Simulation summary

formula, system, theory, remark, result
InGaZnO₄ with an amorphous structure, "In atom (bonded to 6 O; 2.42 Å from the defect) at interstitial H (charge -1; as a hydroxyl; nearest metals Zn at 2.3 Å, In at 2.4 Å, Zn at 2.4 Å, Zn at 2.5 Å and Zn at 2.8 Å)", r²SCAN, "such values missed their lab check, which had only other elements; a learned potential made the glass; it may ionize in a larger cell; metals trap two of the electrons, and in HSE06 such forms are almost never as stable as charge +1; includes a lasting rearrangement of the glass", ¹¹⁵In NMR quadrupolar coupling parameter C_Q -139 MHz; η_Q 0.85
the reaction cyclo[CCCCH(O)CHCH]* → CCHCHCH(O)CC* on Mo(321), -, harmonic transition-state theory on optB88-vdW//rev-vdW-DF2, "the same calculation in rev-vdW-DF2 missed its lab check on barriers; the barrier may be too low, as DFT didn't follow the whole path", "log10 k_fwd (s⁻¹) at 200 °C 5.9; log10 k_fwd (s⁻¹) at 300 °C 7.1; log10 k_fwd (s⁻¹) at 400 °C 8.0; 300 °C reverse rate constant, log10(k/s⁻¹) 2.1"
TiO₂ in the rutile structure with Ge occupying 1 of the Ti sites in 8 formula units, "single-domain (110)-oriented film, pseudomorphic on RuO₂, Cm symmetry, axes of the ideal rutile cell with a ≤ b, at 0 K and constant strain", PBEsol, "the same calculation in r2SCAN+rVV10 missed its lab check; a very soft mode makes the permittivity uncertain normal to the film; for one orientation of the dopants; the cell is polar, so this may be a frozen ferroelectric's response; undoped rutile TiO2 comes out much too soft", avg. static dielectric constant κ 254; static dielectric constant perpendicular to the film 178; static ε_r (E ∥ a) 235; static dielectric constant along b 235; static dielectric tensor component ε_cc 292
gas-phase reaction Ti(MeCp)Et3 → Ti(MeCp)Et2 + Et, -, a collision-limit estimate on CCSD(T)//PBE0-D3(BJ), not checked against measurements, log10 of the upper-bound first-order rate constant (s⁻¹) in the high-pressure limit at 200 °C -5.4; log10 of the upper-bound first-order rate constant (s⁻¹) in the high-pressure limit at 300 °C -1.1; log10 of the upper-bound first-order rate constant (s⁻¹) in the high-pressure limit at 400 °C 2.0